- rhombohedral CNb2Sb in R-3m: HSE06 density of states within about 0.4 eV of the Fermi level 0.524 states/eV per atom
- tetragonal FeIr6Mo in P4/mmm, niobium substituting for molybdenum (Nb_Mo), 1 of 4 replaced: LDA (remark: not the ground state) density of states within about 0.4 eV of the Fermi level 0.909 states/eV per atom, spin polarisation near the Fermi level -0.68 %, net spin moment of the cell 12.28 μB, largest spin moment on one atom 2.572 μB
- orthorhombic Al4FeY in Pmma: mBEEF density of states within about 0.4 eV of the Fermi level 0.474 states/eV per atom
- tetragonal HfNi2Si2 in I4/mmm, palladium substituting for silicon (Pd_Si), doped with 25% palladium: LDA density of states within about 0.4 eV of the Fermi level 0.694 states/eV per atom